DFT results

At the ωB97M-V//r²SCAN+rVV10 level, the reaction Al(N2H4)* + N2H4(g) → Al(N2H4)2* at the added Al atom (originally bonded to 5 F) on α-AlF3(01-12) decorated with a single added AlF3 unit (in-plane supercell area: 1.92 nm2) (remark: not checked against measurements; a state may be metastable) shows a ligand uptake energy (negative = exothermic) of -1.84 eV.
At the rev-vdW-DF2//r²SCAN+rVV10 level, the reaction Mg* + F* + H2O(g) → Mg(OH)* + HF(g) at a top Mg atom (originally bonded to 5 F) on MgF2(110) (1.58 nm² cell) (remark: not checked against measurements) shows a ligand uptake energy (negative = exothermic) of 0.55 eV.
According to ωB97M-V//r²SCAN+rVV10, the reaction Ga(C2H5)2* + F* + Zn(C2H5)2(g) → Ga(C2H5)3* + ZnF(C2H5)(g) at a top Ga atom (originally bonded to 6 F) on GaF3(01-12) at its sixfold site (2.01 nm² cell) (remark: not checked against measurements; a state may be metastable) has a ligand uptake energy (negative = exothermic) of -0.10 eV.
According to HSE06-D3(BJ)//r²SCAN+rVV10, the reaction NiH* + F* + SiH4(g) → NiH2* + SiH3F(g) at a top Ni atom (originally bonded to 5 F) on NiF2(110) (1.20 nm² cell) (remark: not checked against measurements) has a ligand uptake energy (negative = exothermic) of 0.11 eV.
At the RPBE//r²SCAN+rVV10 level, the reaction Sr* + F* + SiI4(g) → SrI* + SiFI3(g) at a top Sr atom (originally bonded to 7 F) on SrF2(111) facet (in-plane supercell area: 1.29 nm2) (remark: not checked against measurements) shows a ligand uptake energy (negative = exothermic) of -0.45 eV.
According to r²SCAN+rVV10, the reaction SnH2* + F* + H2(g) → SnH3* + HF(g) at a top Sn atom (originally bonded to 6 F) on SnF4(001) facet (in-plane supercell area: 1.65 nm2) (remark: not checked against measurements; a state may be metastable) has a ligand uptake energy (negative = exothermic) of 1.25 eV.
According to ωB97M-V//r²SCAN+rVV10, the reaction Cu* + Cl* + H(Me2amd)(g) → Cu(Me2amd)* + HCl(g) (Me2amd = N,N'-dimethylacetamidinate) at a top Cu atom (originally bonded to 3 Cl) on CuCl(110) facet (in-plane supercell area: 1.60 nm2) (remark: not checked against measurements; the whole slab distorted, so it may not be the real surface) has a ligand uptake energy (negative = exothermic) of 0.25 eV.
At the HSE06-D3(BJ)//r²SCAN+rVV10 level, the reaction Sc* + F* + Hdmae(g) → Sc(dmae)* + HF(g) (dmae = 2-dimethylaminoethoxide) at a top Sc atom (originally bonded to 5 F) on fivefold site of ScF3(100) (in-plane supercell area: 1.62 nm2) (remark: not checked against measurements; includes a rearrangement of the surface) shows a ligand uptake energy (negative = exothermic) of -0.74 eV.
According to rev-vdW-DF2//r²SCAN+rVV10, the reaction Hf(C2H5)3* + F* + Zn(C2H5)2(g) → Hf(C2H5)4* + ZnF(C2H5)(g) at a top Hf atom (originally bonded to 6 F) on HfF4(-111) facet (in-plane supercell area: 1.78 nm2) (remark: not checked against measurements) has a ligand uptake energy (negative = exothermic) of 1.71 eV.
According to ωB97M-V//r²SCAN+rVV10, the reaction ZrBr2* + F* + HBr(g) → ZrBr3* + HF(g) at a top Zr atom (originally bonded to 6 F) on non-crystalline ZrF4 (in-plane supercell area: 1.39 nm2) (remark: not checked against measurements; a state may be metastable; one site of one small amorphous model) has a ligand uptake energy (negative = exothermic) of 0.88 eV.
At the HSE06-D3(BJ)//r²SCAN+rVV10 level, the reaction Hf* + F* + H2(g) → HfH* + HF(g) at a top Hf atom (originally bonded to 6 F) on non-crystalline HfOF2 (in-plane supercell area: 1.39 nm2) (remark: not checked against measurements; one site of one small amorphous model) shows a ligand uptake energy (negative = exothermic) of 1.98 eV.
At the HSE06-D3(BJ)//r²SCAN+rVV10 level, the reaction Ga* + F* + CF3COOH(g) → Ga(CF3COO)* + HF(g) at a top Ga atom (originally bonded to 3 F and 2 O) on fluorinated β-phase Ga2O3(010) with 11.6 F per square nanometre (in-plane supercell area: 1.37 nm2) (remark: not checked against measurements; the surface is metastable, as it has a lower form) shows a ligand uptake energy (negative = exothermic) of -0.97 eV.
At the rev-vdW-DF2//r²SCAN+rVV10 level, the reaction Zr* + F* + H(Me2amd)(g) → Zr(Me2amd)* + HF(g) (Me2amd = N,N'-dimethylacetamidinate) at a top Zr atom (originally bonded to 6 F; already out on the surface, 6.4 Å from its lattice site) on fluorinated m-ZrO2(-111), F areal density 18.0 × 10¹⁴ cm⁻² (surface: rebuilt, cell area: 1.33 nm²) (remark: not checked against measurements; includes a rearrangement of the surface; the surface has many rebuilt forms, and lower ones may exist; the surface is metastable, as it has a lower form) shows a ligand uptake energy (negative = exothermic) of -0.04 eV.
At the rev-vdW-DF2//r²SCAN+rVV10 level, the reaction Ca* + TMEDA(g) → Ca(TMEDA)* (TMEDA = tetramethylethylenediamine) at a top Ca atom (originally bonded to 7 F) on CaF2(111) facet (in-plane supercell area: 1.52 nm2) (remark: not checked against measurements) shows a ligand uptake energy (negative = exothermic) of -0.79 eV.
According to ωB97M-V//r²SCAN+rVV10, the reaction YCl3* + TMEDA(g) → YCl3(TMEDA)* (TMEDA = tetramethylethylenediamine) at a top Y atom (originally bonded to 5 O) on clean Y2O3(111) surface of the bixbyite phase (in-plane supercell area: 1.94 nm2) (remark: not checked against measurements; a state may be metastable) has a ligand uptake energy (negative = exothermic) of -1.04 eV.
According to HSE06-D3(BJ)//r²SCAN+rVV10, the reaction Mg* + Cl* + CH3SH(g) → Mg(SCH3)* + HCl(g) at a top Mg atom (originally bonded to 5 Cl) on MgCl2(10-14) facet (in-plane supercell area: 1.56 nm2) (remark: not checked against measurements) has a ligand uptake energy (negative = exothermic) of 0.52 eV.
At the ωB97M-V//r²SCAN+rVV10 level, the reaction Zn(acnac)* + F* + Hacnac(g) → Zn(acnac)2* + HF(g) (acnac = 4-iminopent-2-en-2-olate) at a top Zn atom (originally bonded to 4 F and 1 O) on fluorine-passivated wurtzite ZnO(10-10) with 11.9 fluorine atoms per nm² (in-plane supercell area: 1.34 nm2) (remark: not checked against measurements; the surface is metastable, as it has a lower form) shows a ligand uptake energy (negative = exothermic) of -0.67 eV.
At the HSE06-D3(BJ)//r²SCAN+rVV10 level, the reaction Sn* + DME(g) → Sn(DME)* (DME = 1,2-dimethoxyethane) at a top Sn atom (originally bonded to 5 O and 1 F) on SnO2(110) (rutile, fluorinated, F coverage 9.3 nm⁻²) (in-plane supercell area: 1.29 nm2) (remark: not checked against measurements; a state may be metastable; sensitive to the slab's thickness) shows a ligand uptake energy (negative = exothermic) of 1.10 eV.
At the r²SCAN+rVV10 level, the reaction La(acnac)2* + Hacnac(g) → La(acnac)3* + H* (on O) (acnac = 4-iminopent-2-en-2-olate) at a top La atom (originally bonded to 6 O) on bare hexagonal La2O3(0001) (1.20 nm² cell) (remark: not checked against measurements; a state may be metastable; crowded by its periodic images) shows a ligand uptake energy (negative = exothermic) of -1.41 eV.
At the r²SCAN+rVV10 level, the reaction Ni* + Htfac(g) → Ni(tfac)* + H* (on O) (tfac = trifluoroacetylacetonate) at a top Ni atom (originally bonded to 5 O) on (100)-oriented NiO with a clean surface (in-plane supercell area: 1.38 nm2) (remark: not checked against measurements) shows a ligand uptake energy (negative = exothermic) of -1.71 eV.
According to rev-vdW-DF2//r²SCAN+rVV10, the reaction Si* + F* + Hdmae(g) → Si(dmae)* + HF(g) (dmae = 2-dimethylaminoethoxide) at a top Si atom (originally bonded to 3 N and 1 F) on (0001) surface of β-Si3N4 covered with 6.0 F/nm² and 6.0 NH/nm² (in-plane supercell area: 1.50 nm2) (remark: not checked against measurements) has a ligand uptake energy (negative = exothermic) of 0.10 eV.
According to rev-vdW-DF2//r²SCAN+rVV10, the reaction Si(tfac)3* + Htfac(g) → Si(tfac)4* + H* (on O) (tfac = trifluoroacetylacetonate) at a top Si atom (originally bonded to 4 O) on amorphous SiO2 with 1.4 free OH per nm² (1.45 nm² cell) (remark: not checked against measurements; a state may be metastable; another Si also takes a fifth neighbour, which the equation doesn't show; crowded by its periodic images; one patch of a glass that a learned potential made; the site is in a strained three-membered ring; the surface is metastable, as it has a lower form) has a ligand uptake energy (negative = exothermic) of -0.55 eV.
At the rev-vdW-DF2//r²SCAN+rVV10 level, the reaction In(OiPr)2* + F* + iPrOH(g) → In(OiPr)3* + HF(g) at a top In atom (originally bonded to 6 F) on InF3(01-12) facet (in-plane supercell area: 1.17 nm2) (remark: not checked against measurements; a state may be metastable) shows a ligand uptake energy (negative = exothermic) of 0.54 eV.
At the r²SCAN+rVV10 level, the reaction Al* + F* + Zn(C2H5)2(g) → Al(C2H5)* + ZnF(C2H5)(g) at a top Al atom (originally bonded to 3 N and 3 F) on AlN(0001), with three F for every four top Al atoms (1.33 nm² cell) (remark: not checked against measurements; the polar slab has an unscreened field) shows a ligand uptake energy (negative = exothermic) of 0.45 eV.
At the RPBE//r²SCAN+rVV10 level, the reaction Al(CF3COO)2* + F* + CF3COOH(g) → Al(CF3COO)3* + HF(g) at a top Al atom (originally bonded to 3 F and 3 O) on fluorinated α-Al2O3 (0001) surface with an F coverage of 10.2 nm⁻² (surface: rebuilt, cell area: 1.37 nm²) (remark: not checked against measurements; a state may be metastable; the surface has many rebuilt forms, and lower ones may exist) shows a ligand uptake energy (negative = exothermic) of 0.99 eV.
According to RPBE//r²SCAN+rVV10, the reaction Zn(py)* + pyridine(g) → Zn(py)2* (py = pyridine) at a top Zn atom (originally bonded to 4 Cl) on ZnCl2(100) (δ polymorph) (in-plane supercell area: 1.82 nm2) (remark: not checked against measurements) has a ligand uptake energy (negative = exothermic) of 0.33 eV.